Calculations on LiSrAlF₆ (LiSAF) with MS2 yield a polycrystalline shear modulus G of 32.6 GPa, an effective isotropic Young modulus Y of 84.2 GPa, an aggregate Poisson's ratio of 0.290, an elastic stiffness c11 of 110 GPa, an elastic stiffness c12 of 40.8 GPa and an elastic stiffness c13 of 48.7 GPa. As measured, it has a Young's modulus of 109 GPa (trigonal, 300 K).

Calculations on Sr2Si5N8 in Pmn21 with HSE06 yield a computed E_g of 4.49 eV. As measured, it has an optical gap of 4.4 eV (approximate, reflection spectrum).

Calculations on chalcopyrite CuInSe2 in I-42d with r²SCAN+rVV10 yield an a of 5.773 Å and a c-axis lattice parameter of 11.622 Å. In experiments on it, a = 5.789, c = 11.612 Å (chalcopyrite, 298 K).

Calculations on B2 TiCo with vdW-DF-cx yield an a of 2.945 Å. Measurements on TiCo (Pm-3m) find a = 2.994 Å (bcc, 298 K).